Calculated properties

Ti29O14N21 (R-3, #148)
functional: DFT (r2SCAN)
formation energy: -2.35 eV/atom

K4CuCl5 (C2/m, #12)
functional: DFT (r2SCAN)
formation energy: -1.89 eV/atom